First-principles data

Formula  Method  Remark  Reaction enthalpy at 298 K [kJ mol⁻¹]
gas-phase reaction SiH3Cl → SiHCl + H2  RPBE//PBE0-D3(BJ)  not checked against measurements  173.8